Simulation summary

HgBaF4 in R-3m was studied in HSE, where its calculated band-gap energy equals 4.20 eV.

Nb2NO6F in Cm was studied in r²SCAN, where its mass density equals 4.09 g/cm3 and its cohesive energy Ec equals 5.68 eV atom⁻¹.

Within r²SCAN, Tl5Sr in P-62m is found to have an average volume per atom of 30.8 Å³/atom.

Within r²SCAN, SnMgN2 in Pna2_1 is found to have an enthalpy of formation of -0.50 eV atom⁻¹.